Simulation summary

compound, system, functional, remark, result
zinc-blende Ge0.5Si0.5, "Ru_Ge, ordered cell, neutral defect", r²SCAN + T-matrix and Boltzmann transport, "this method missed its lab check; the real, disordered material conducts heat much less well", "phononic thermal conductivity at 300 K with 1 × 10¹⁷ defects per cubic centimeter 128 W/(m K); phonon heat conductivity for 1 × 10¹⁸ defects per cubic centimetre at 300 K 127 W/(m K); κ_lat(300 K) at a defect concentration of 1×10¹⁹ cm⁻³ 119 W/(m K); κph (T = 300 K, N_def = 1 × 10²⁰ cm⁻³) 84.6 W/(m K); phonon thermal conductivity at 300 K and a defect density of 1 × 10²¹ cm⁻³ 36.3 W/(m K)"
an isolated pair of neutral Ar and Sb atoms, "lowest electronic state found, relative to the separate atoms", scalar-relativistic LDA, not checked against measurements, V(r = 0.6 Å) 967.5 eV; V(r = 0.7 Å) 575.1 eV; V(r = 0.8 Å) 357.1 eV; V(r = 0.9 Å) 233.2 eV; V(r = 1 Å) 157.5 eV; V(r = 1.1 Å) 108.3 eV
"Gd-doped layered hexagonal Al0.83Sc0.17N (4.17% of cation sites, layers held flat)", "no applied stress, one SQS realization with cell contents Al38Sc8Gd2N48", r2SCAN meta-GGA, not checked against measurements, lattice constant a 3.392 Å; lattice constant c 4.297 Å
gaseous FeF2(CO)⁺, "sextet, cation of: carbonyldifluoroiron", r²SCAN-D4//ωB97X-D3(BJ), -, electronic energy of the quartet relative to the sextet 0.13 eV